* LiTaO3 (lithium metatantalate) [R3c], (01-12) facet, LiNbO3 prototype, asymmetric slab 18.7 Å thick, relaxed (1×1) cell, interplanar gap at the cut 1.03 Å, Li and O terminations, O site 2.48 Å beneath the outermost atom of the O-terminated surface: DFT (r2SCAN) (remark: may depend on the slab's thickness) atomic displacement along the outward surface normal from the bulk-truncated position 0.13 Å, lateral displacement relative to the bulk-terminated position 0.06 Å, Bader effective charge Q -1.25 e, shortest O-Ta interatomic distance 1.837 Å
* ZrAl3 (zirconium trialuminide) [I4/mmm], (110) facet, D023 structure, 17.0 Å slab, relaxed in the 1×1 cell, a cut that shares one atomic plane's atoms between the two sides, with Al outermost on both sides, for the Zr atom 1.22 Å below the outermost atom: DFT (r2SCAN) (remark: r2SCAN probably overstates the clean faces' magnetism) atomic displacement along the outward surface normal from the bulk-truncated position -0.03 Å, lateral displacement relative to the bulk-terminated position 0.07 Å, Bader effective charge Q 0.89 e, shortest Zr-Al interatomic distance 2.795 Å
* Ga2O3 (gallium sesquioxide) [C2/m], (101) facet, β-gallia-type structure, axes b < c < a, β = 104°, 16.4 Å slab, relaxed in the 1×1 cell, a corrugated cut whose sides interlock by 1.27 Å, with Ga outermost on both sides, for the outermost O atom: DFT (r2SCAN) (remark: may depend on the slab's thickness; the clean faces are a reconstruction, which may need heat to form) atomic displacement along the outward surface normal from the bulk-truncated position 0.42 Å, lateral displacement relative to the bulk-terminated position 1.82 Å, Bader effective charge Q -1.23 e, shortest O-Ga interatomic distance 1.763 Å
* ZrSi2 (zirconium disilicide) [Cmcm], (100) facet, C49, lattice axes ordered c < a < b, slab 16.6 Å, 1×1 surface cell relaxed, cleavage plane through a shared atomic layer, 1 Zr and 1 Si per cell exposed on one side versus 1 Zr and 3 Si on the other, side exposing 1 Zr and 1 Si per cell, Si site 0.68 Å beneath the top atom: DFT (r2SCAN) (remark: r2SCAN probably overstates the clean faces' magnetism) atomic displacement along the outward surface normal from the bulk-truncated position 1.12 Å, lateral displacement relative to the bulk-terminated position 2.21 Å, Bader effective charge Q -0.10 e, nearest-neighbor Si-Si distance 2.394 Å, atomic moment μat 0.00 μB
* ZnTe (zinc telluride) [F-43m], (100) facet, Zn atom 0.07 Å below the topmost atom on the Zn-terminated side of a relaxed 18.3 Å thick (1×1) slab, other side Te-terminated, cleaved between planes 1.53 Å apart: DFT (r2SCAN) (remark: the clean faces are a reconstruction, which may need heat to form; may depend on the slab's thickness) atomic displacement along the outward surface normal from the bulk-truncated position -1.29 Å, lateral displacement relative to the bulk-terminated position 1.70 Å, Bader effective charge Q 0.33 e, nearest-neighbor Zn-Zn distance 2.771 Å
* TiC (titanium(IV) carbide) [Fm-3m], (211) facet, 15.9 Å slab, relaxed in the 1×1 cell, a cut that shares one atomic plane's atoms between the two sides, with C outermost on one side and Ti on the other, on the side cut with Ti outermost, for the outermost Ti atom: DFT (r2SCAN) (remark: may depend on the slab's thickness; r2SCAN probably overstates the clean faces' magnetism; the clean faces are a reconstruction, which may need heat to form) atomic displacement along the outward surface normal from the bulk-truncated position -0.17 Å, lateral displacement relative to the bulk-terminated position 0.11 Å, Bader effective charge Q 1.31 e, shortest Ti-C interatomic distance 2.025 Å, atomic moment μat 0.47 μB
* W (wolfram) [Im-3m], step along [01-1] (that of faces tilted towards (111)) on the (211) surface, 13-fold coordinated W atom (neighbors within 3.28 Å) on the stepped (322) surface with 9.1 Å wide terraces and unreconstructed single-layer steps: DFT (PBEsol) displacement u⊥ from the bulk lattice site (normal to the vicinal plane, positive outwards) 0.12 Å, average bond length change relative to bulk -0.6 %, mean energy of the filled d states (EF set to zero) -2.83 eV
* Co (cobalt metal) [Fm-3m], kink in the step along [011] on the (100) surface, no reconstruction, (11 -2 1) vicinal surface with 9.0 Å wide terraces and a kink-kink distance of 7.3 Å, average for 7-fold coordinated Co atoms (neighbors within 2.94 Å): DFT (PBEsol) displacement u⊥ from the bulk lattice site (normal to the vicinal plane, positive outwards) -0.12 Å, average bond length change relative to bulk -2.1 %, mean energy of the filled d states (EF set to zero) -2.06 eV, atomic moment μat 1.83 μB
* RuTi(111) surface [Pm-3m], 15.9 Å slab cleaved between layers 0.89 Å apart to expose Ti and Ru on opposite faces, positions optimized in the 1×1 cell, titanium lying 2.37 Å below the highest atom of the ruthenium face: DFT (r2SCAN) (remark: r2SCAN probably overstates the clean faces' magnetism) atomic displacement along the outward surface normal from the bulk-truncated position 0.05 Å, lateral displacement relative to the bulk-terminated position 0.00 Å, Bader effective charge Q 1.42 e, shortest Ti-Ru interatomic distance 2.37 Å, atomic moment μat 0.01 μB